Computed values

Compound, Symmetry, Case, measured, Theory, γ_surf [J m⁻²]
AlNb₈O₄₈Sb₇Ti₈, No. 1, (010) face, -, DFT (r2SCAN), 0.95
pyrite-type P₂Pt, -, (100) face, -, r²SCAN+rVV10, 1.87
anti-Ruddlesden–Popper As₂Ca₄O, No. 139, (101) face, -, r²SCAN+rVV10, 0.95
KPd3Hg2, P6/mmm, (11-21) surface, -, DFT (r2SCAN), 0.84
CaIr₂Ti₂, No. 139, (104) face, -, r²SCAN+rVV10, 1.87
Pd₆Si₄Y, No. 187, (20-21) face, -, DFT (r2SCAN), 1.29
Mn5Sn7, I4mm, (110) surface, -, DFT (r2SCAN), 0.84
La₄O₁₂Ti₃, No. 148, (10-17) face, -, DFT (r2SCAN), 1.10
N₃TaTi, No. 62, (102) face, -, DFT (r2SCAN), 1.22
Ir₃Mg₂Ti, No. 164, (10-12) face, -, DFT (r2SCAN), 2.22
CGe₃Zr₅, No. 193, (10-12) face, -, DFT (r2SCAN), 1.93
omega-Zr, No. 191, (20-21) face, "Zr (α (hcp), P63/mmc): mean surface energy 1.9 J/m²", DFT (r2SCAN), 1.84